Simulation summary

LDA gives iron monosilicide (space group #221) a near-Fermi-level density of states (DOS, window half-width ≈ 0.2 eV) of 0.356 states/eV per atom and a mean magnitude of the group velocity on the Fermi surface of 1.952 10⁵ m/s. LDA gives HfTiTaSn (space group #99) a near-Fermi-level density of states (DOS, window half-width ≈ 0.2 eV) of 0.698 states/eV per atom and a mean magnitude of the group velocity on the Fermi surface of 3.608 10⁵ m/s. BLYP gives LaRu2RhB2 (space group #65) (on the lattice of YRu2RhB2) a near-Fermi-level density of states (DOS, window half-width ≈ 0.2 eV) of 0.504 states/eV per atom. optB88-vdW predicts that NbVMo4 (space group #65) has a near-Fermi-level density of states (DOS, window half-width ≈ 0.2 eV) of 0.552 states/eV per atom. r2SCAN+rVV10 gives Ca2Co3Au (space group R-3m) a near-Fermi-level density of states (DOS, window half-width ≈ 0.2 eV) of 0.602 states/eV per atom, a degree of spin polarisation around EF of -59.77 % and a maximum site-projected spin moment of 1.683 μB. rVV10 predicts that TiMoS3Te (space group P3m1) (at 4 GPa) has a near-Fermi-level density of states (DOS, window half-width ≈ 0.2 eV) of 0.562 states/eV per atom, a degree of spin polarisation around EF of 49.32 % and a maximum site-projected spin moment of 0.383 μB. HSE06 predicts that Hf3SiC (space group Pm-3m) has a near-Fermi-level density of states (DOS, window half-width ≈ 0.2 eV) of 0.556 states/eV per atom. HSE06 predicts that TiNi2 (space group #63) (+2% uniaxial strain along [010]) (remark: doubtful: the average over energy may be far from the value at the Fermi level itself, and can even change the other way) has a near-Fermi-level density of states (DOS, window half-width ≈ 0.2 eV) of 0.562 states/eV per atom. LAK predicts that ZrRh2Pd (space group #123) (on the lattice of TiRh2Pd) has a near-Fermi-level density of states (DOS, window half-width ≈ 0.2 eV) of 0.876 states/eV per atom and a mean magnitude of the group velocity on the Fermi surface of 4.008 10⁵ m/s. r2SCAN gives LaRu2Si2N (space group #139) (+3% uniaxial strain along [110], other dimensions held) a near-Fermi-level density of states (DOS, window half-width ≈ 0.2 eV) of 0.224 states/eV per atom, an energy relative to the unstrained structure of 11.74 meV atom⁻¹ and a uniaxial stress (tension positive) of 7.662 GPa. r2SCAN predicts that W2Ta2C3 (space group #12) has a near-Fermi-level density of states (DOS, window half-width ≈ 0.2 eV) of 0.303 states/eV per atom. HSE06 predicts that TaNb2N (space group C2/m) has a near-Fermi-level density of states (DOS, window half-width ≈ 0.2 eV) of 0.365 states/eV per atom, a mean magnitude of the group velocity on the Fermi surface of 5.185 10⁵ m/s, a polycrystalline shear modulus in the Voigt-Reuss-Hill approximation of 100.8 GPa, a modulus of elasticity (Hill average) of 266.1 GPa, an isotropic Poisson ratio (VRH) of 0.319 and a longitudinal wave velocity of the polycrystalline aggregate of 5.946 km/s.